When Al4Ni3Pt [R3, rhombohedral] (+1% [0001] uniaxial strain, lateral dimensions fixed) is calculated with PBEsol, the density of states N(E) averaged over approximately E_F ± 0.2 eV is 0.262 states/eV per atom, the strain-induced change in total energy is 1.036 meV atom⁻¹ and the uniaxial stress (+ tensile, − compressive) is 2.696 GPa.

When β-PbLi is calculated with revPBE+D3(BJ), the density of states N(E) averaged over approximately E_F ± 0.2 eV is 0.317 states/eV per atom, the average Fermi velocity is 15.04 10⁵ m/s, the modulus of rigidity (Hill average) is 15.55 GPa, the Hill Young's modulus E_H is 41.23 GPa, the C11 is 55.19 GPa and the C12 is 31.49 GPa.

We ran r2SCAN on BePt2Si [Fm-3m, cubic] and found that its density of states N(E) averaged over approximately E_F ± 0.2 eV is 0.402 states/eV per atom and its average Fermi velocity is 8.186 10⁵ m/s.

We ran LDA on MoP2 [C2/m] (+3.38% shear strain between [010] and [001]) and found that its density of states N(E) averaged over approximately E_F ± 0.2 eV is 0.244 states/eV per atom.

We ran SCAN on In4Au [Ccce, orthorhombic] and found that its density of states N(E) averaged over approximately E_F ± 0.2 eV is 0.373 states/eV per atom.

We ran PBE on cubic perovskite SrCoO3 [Pm-3m] (-2.4% biaxial strain in the (001) plane, other dimensions held) and found that its density of states N(E) averaged over approximately E_F ± 0.2 eV is 0.656 states/eV per atom, its spin polarization around the Fermi energy is -75.54 %, its largest single-site spin moment (m_max) is 1.798 μ_B, its strain-induced change in total energy is 14.28 meV atom⁻¹ and its direction-averaged in-plane stress σ_ip (positive for tension) is -9.164 GPa. In experiments on unstrained SrCoO3 (cubic perovskite, Pm-3m), the ordered moment is 2.1 μB (polycrystal, for Co, electrochemical synthesis).

When monoclinic tungsten diphosphide (under biaxial strain of +1% in the (010) plane, other dimensions fixed) is calculated with PBE, the density of states N(E) averaged over approximately E_F ± 0.2 eV is 0.280 states/eV per atom.

When Si2CSn [R3m] (at 4 GPa) is calculated with rev-vdW-DF2, the density of states N(E) averaged over approximately E_F ± 0.2 eV is 0.262 states/eV per atom and the average Fermi velocity is 9.887 10⁵ m/s.

We ran LDA on ZnPbS2 [P4mm] (remark: doubtful) and found that its density of states N(E) averaged over approximately E_F ± 0.2 eV is 0.144 states/eV per atom.

When SnSi2Ge3 [P3m1, trigonal] is calculated with PBE, the density of states N(E) averaged over approximately E_F ± 0.2 eV is 0.044 states/eV per atom.

When AgAl [P-6m2] (+2% biaxial strain in the (0001) plane) is calculated with TPSS, the density of states N(E) averaged over approximately E_F ± 0.2 eV is 0.260 states/eV per atom, the average Fermi velocity is 9.797 10⁵ m/s, the strain-induced change in total energy is 6.397 meV atom⁻¹ and the direction-averaged in-plane stress σ_ip (positive for tension) is 2.867 GPa.

We ran PBEsol on AlLi2Ti [Fm-3m, cubic] and found that its density of states N(E) averaged over approximately E_F ± 0.2 eV is 0.576 states/eV per atom, its average Fermi velocity is 3.346 10⁵ m/s, its modulus of rigidity (Hill average) is 49.50 GPa, its Hill Young's modulus E_H is 117.3 GPa, its C11 is 96.02 GPa and its C12 is 45.02 GPa.

When Fe2CoPd2Ni [Amm2] is calculated with PBE, the density of states N(E) averaged over approximately E_F ± 0.2 eV is 0.803 states/eV per atom, the spin polarization around the Fermi energy is -65.38 % and the largest single-site spin moment (m_max) is 2.957 μ_B.

We ran LDA on silicon carbide [P3m1, trigonal] and found that its density of states N(E) averaged over approximately E_F ± 0.2 eV is 0.263 states/eV per atom.

When Pt3SSe5 [R3, rhombohedral] ((0001) in-plane biaxial strain of -1.5%) is calculated with PBE (remark: doubtful), the density of states N(E) averaged over approximately E_F ± 0.2 eV is 0.175 states/eV per atom.

We ran LDA on PbZnTe2 [R-3m] (at 1 GPa) and found that its density of states N(E) averaged over approximately E_F ± 0.2 eV is 0.193 states/eV per atom and its average Fermi velocity is 6.251 10⁵ m/s.

When MoReSe4 [Cm] is calculated with r²SCAN+rVV10, the density of states N(E) averaged over approximately E_F ± 0.2 eV is 0.442 states/eV per atom.

When A15 V3Ge (+1.5% [001] uniaxial strain, lateral dimensions fixed) is calculated with PBE, the density of states N(E) averaged over approximately E_F ± 0.2 eV is 1.447 states/eV per atom, the strain-induced change in total energy is 1.827 meV atom⁻¹ and the uniaxial stress (+ tensile, − compressive) is 3.672 GPa.

We ran r2SCAN on calcium disilicide [P6/mmm, hexagonal] (cell parameters taken from BaSi2) and found that its density of states N(E) averaged over approximately E_F ± 0.2 eV is 0.539 states/eV per atom.

When Hf2TiNbN4 [R3m] (+2% biaxial strain in the (0001) plane) is calculated with PBE, the density of states N(E) averaged over approximately E_F ± 0.2 eV is 0.402 states/eV per atom.

When fluorite-type cobalt disilicide [Fm-3m, cubic] is calculated with rSCAN, the density of states N(E) averaged over approximately E_F ± 0.2 eV is 0.321 states/eV per atom and the average Fermi velocity is 8.005 10⁵ m/s.

When WC-type vanadium mononitride is calculated with r2SCAN (remark: doubtful), the density of states N(E) averaged over approximately E_F ± 0.2 eV is 0.121 states/eV per atom.

We ran PBE on rock salt chromium mononitride [Fm-3m, cubic] (remark: not the ground state; doubtful: the average over energy may be far from the value at the Fermi level itself, and can even change the other way) and found that its density of states N(E) averaged over approximately E_F ± 0.2 eV is 1.138 states/eV per atom.

When WTaTe4 [P-6m2, hexagonal] is calculated with r2SCAN, the density of states N(E) averaged over approximately E_F ± 0.2 eV is 0.482 states/eV per atom.

We ran PBEsol on Nb4TaN5 [P-6m2, hexagonal] (under biaxial strain of +2.4% in the (11-20) plane, other dimensions fixed) (remark: doubtful) and found that its density of states N(E) averaged over approximately E_F ± 0.2 eV is 0.085 states/eV per atom.

When CdI2-type titanium ditelluride (ε_[1-100] = -1.2%, uniaxial) is calculated with LDA, the density of states N(E) averaged over approximately E_F ± 0.2 eV is 0.459 states/eV per atom, the average Fermi velocity is 4.611 10⁵ m/s, the strain-induced change in total energy is 0.962 meV atom⁻¹ and the uniaxial stress (+ tensile, − compressive) is -0.995 GPa.

When MoWP2Cl2 [P-6m2, hexagonal] is calculated with r2SCAN, the density of states N(E) averaged over approximately E_F ± 0.2 eV is 0.643 states/eV per atom.

When BiCuS2 [P3m1, trigonal] (external pressure of 6 GPa) is calculated with PBEsol, the density of states N(E) averaged over approximately E_F ± 0.2 eV is 0.568 states/eV per atom and the average Fermi velocity is 4.371 10⁵ m/s.

When MoCr4CAs4 [P3m1, trigonal] is calculated with PBEsol, the density of states N(E) averaged over approximately E_F ± 0.2 eV is 0.709 states/eV per atom.

We ran LDA on VTaN2 [P3m1, trigonal] (under biaxial strain of -3% in the (0001) plane, other dimensions fixed) and found that its density of states N(E) averaged over approximately E_F ± 0.2 eV is 0.374 states/eV per atom and its average Fermi velocity is 2.555 10⁵ m/s.

We ran PBEsol on Fe2Li2CS [P4mm, tetragonal] and found that its density of states N(E) averaged over approximately E_F ± 0.2 eV is 0.508 states/eV per atom.

We ran PBE on AlGa2N2As [P3m1, trigonal] (ε_[11-20] = +2.4%, uniaxial) and found that its density of states N(E) averaged over approximately E_F ± 0.2 eV is 0.131 states/eV per atom, its strain-induced change in total energy is 2.844 meV atom⁻¹ and its uniaxial stress (+ tensile, − compressive) is 3.063 GPa.